At the r²SCAN level, ZnIrF6 (R-3) (remark: the magnetic order is undecided) shows a magnetic moment per atom of 0.12 Bohr magnetons per atom.
At the r²SCAN level, Cs4Mo3O12H2 (Fdd2) shows a magnetic moment per atom of 0.00 Bohr magnetons per atom.
At the r²SCAN level, layered RhLiO2 shows a magnetic moment per atom of 0.00 Bohr magnetons per atom.
According to r²SCAN, IrOs3B4 (Pmm2) has a magnetic moment per atom of 0.00 Bohr magnetons per atom.
According to r²SCAN+rVV10, Zn3PI3 (Pm) has a magnetic moment per atom of 0.00 Bohr magnetons per atom.
According to r²SCAN+rVV10, Sn3ZrS6 (Pm) has a magnetic moment per atom of 0.00 Bohr magnetons per atom.
According to r²SCAN, CrHg2O5 (P-1) has a magnetic moment per atom of 0.00 Bohr magnetons per atom.
According to r²SCAN, KMgPO4·6H2O (Pmn21) has a magnetic moment per atom of 0.00 Bohr magnetons per atom.